Computed values

At the DFT (PBEsol) level, HfZrTi<sub>2</sub>N<sub>4</sub> [P2/m] shows a calculated band gap of 0.00 eV.